With r2SCAN, we obtain for Ca2Zr5O12 [P-1] an E_form of -3.64 eV/atom.
When GaPO4 (trigonal, P3121) is measured, the formation enthalpy is -1413 kJ/mol. With r2SCAN, we obtain for CrVO4-type gallium orthophosphate an E_form of -2.28 eV/atom.
Calculations on LiY2S2F3 [#99] with r2SCAN yield an E_form of -3.27 eV/atom.
With HSE06, we obtain for TlInThF6 [#174] an E_form of -3.17 eV/atom.
Calculations on NbRhSn half-Heusler with r2SCAN yield an E_form of -0.58 eV/atom.
Calculations on WIrB [#62] with r2SCAN yield an E_form of -0.25 eV/atom.
Experiment gives Yb2O3 (C-type cubic (bixbyite), Ia-3) a formation enthalpy of -1810 kJ/mol (298 K). Calculations on Yb2O3 [P-3m1] with r2SCAN+D4 yield an E_form of -3.47 eV/atom.
Calculations on RbNaLu2O4 [R-3m] with r2SCAN+rVV10 yield an E_form of -3.06 eV/atom.
Calculations on Cs3YF6 [#167] with r2SCAN yield an E_form of -3.56 eV/atom.
Calculations on NiReF6 [#148] with r2SCAN+U yield an E_form of -2.33 eV/atom.
Calculations on Cs2K2AuBi [#187] with r2SCAN+rVV10 yield an E_form of -0.42 eV/atom.
Calculations on TlCu2GaSe4 [#31] with r2SCAN yield an E_form of -0.43 eV/atom.
With HSE06, we obtain for lithium tetracyanoborate (LiBC4N4) [#215] an E_form of 0.01 eV/atom.
With r2SCAN, we obtain for Sr3Mg2Cu2P4 [#164] an E_form of -1.04 eV/atom.
With r2SCAN, we obtain for RbTlCa2F6 [Fm-3m] an E_form of -3.49 eV/atom.
Calculations on Cd2Mn3O8 [C2/m] with r2SCAN+U yield an E_form of -1.76 eV/atom.
Calculations on Mn7O8 [#225] with PBE+U yield an E_form of -1.97 eV/atom.
Calculations on BaTaO2(OH)3 [#1] with r2SCAN+rVV10 yield an E_form of -2.31 eV/atom.
Measurements on Al2O3(H2O) (boehmite, Cmcm) find a formation enthalpy of -1980.7 kJ/mol (298 K). With PBE, we obtain for AlO2H [#166] an E_form of -2.26 eV/atom.
With r2SCAN, we obtain for Zr2Fe3Ni [#166] an E_form of -0.21 eV/atom.
Calculations on Be4CoS5 [#82] with r2SCAN yield an E_form of -1.05 eV/atom.
Calculations on Co7Ga [P-6m2] with r2SCAN yield an E_form of 0.01 eV/atom.
Calculations on CaNi2SiAs [#129] with r2SCAN+rVV10 yield an E_form of -0.72 eV/atom.
With r2SCAN, we obtain for RbBaI3 [Pnma] an E_form of -1.92 eV/atom.
Calculations on Sc6Be3Si8 [P-62m] with r2SCAN yield an E_form of -0.64 eV/atom.
Calculations on NiMnCl4 [#43] with r2SCAN yield an E_form of -1.30 eV/atom.
Calculations on TlMoCl4 [#12] with HSE06 yield an E_form of -1.12 eV/atom.
With r2SCAN, we obtain for ScTiBe2Si2 [#164] an E_form of -0.58 eV/atom.
With r2SCAN, we obtain for YCu2O4 [#15] an E_form of -1.91 eV/atom.
With PBE, we obtain for BaSm2CoO5 [Immm] an E_form of -2.63 eV/atom.
With r2SCAN+rVV10, we obtain for ordered NpBr0.5Cl3.5 [#1] an E_form of -2.11 eV/atom.
With r2SCAN, we obtain for Ba2CdSb2 [Ibam] an E_form of -1.08 eV/atom.